Calculated properties

When the (001) facet of monoclinic Cr₂Rh₃Pt₄ (space group C2/m) (22.9 Å thin film) is calculated with DFT (PBEsol) (remark: not the ground state), the work function is 4.79 eV.
We ran DFT (PBEsol) on the (100) facet of orthorhombic Pd₃S (space group Cmcm) (14.6 Å thin film) and found that its surface energy is 1.53 J m-2.
We ran DFT (r2SCAN) on the (110) facet of orthorhombic CaCuO₂ (space group Cmmm) (18.9 Å thin film) and found that its N(E) within ~0.2 eV of EF is 0.424 states/eV per atom.
We ran PBEsol+DMFT on Cr substituting for Nb in HfNb2AlC2 (space group P63/mmc) (8.33% Cr) and found that its largest persistent d-electron local moment in the paramagnet is 1.831 μB and its largest instantaneous d-shell magnetic moment is 2.579 μB.
When orthorhombic ordered Sn₁.₅Ge₂.₅C (space group Imm2) is calculated with DFT-LDA, the N(E) within ~0.4 eV of EF is 0.196 states/eV per atom.
We ran r2SCAN+rVV10 on monoclinic BaCaLaN₂ (space group P2/m) (remark: doubtful: it includes the strain energy of another functional's geometry) and found that its formation enthalpy is -1.12 eV per atom.
We ran vdW-DF2 on a neutral Ta(Hf) center in a sheet of Hf₂TaSe₆ (calculated in a cell of 36 atoms) and found that its work function is 5.31 eV.
When the (010) facet of monoclinic ordered GeS₀.₄Se₀.₄Te₀.₂ (space group Cm) (5.9 Å thin film) is calculated with hybrid DFT (HSE06), the theoretical bandgap is 0.92 eV.
When the (110) surface of Pb5SSe2Te2 (space group I4mm) (8.8 Å film) is calculated with DFT-LDA (remark: doubtful: it includes the strain energy of another functional's geometry), the surface energy is 0.37 J m-2.
We ran TASK on the (010) surface of K2PbSeTe (space group P21/m) (9.0 Å film) and found that its electron affinity (EA) is 0.91 eV.
When hexagonal Ta₄AuC₃ (space group P6₃/mmc) is calculated with DFT (PBEsol), the N(E) within ~0.4 eV of EF is 0.383 states/eV per atom, the isotropic shear modulus μ (Hill approximation) is 126.2 GPa, the E_Hill is 328.7 GPa, the C11 is 473.7 GPa, the C12 is 177.6 GPa and the C13 is 189.9 GPa.
We ran DFT (PBEsol) on Nb substituting for Ta in Ta4FeP (space group P4/mcc) (1 in 16) and found that its N(E) within ~0.4 eV of EF is 0.854 states/eV per atom.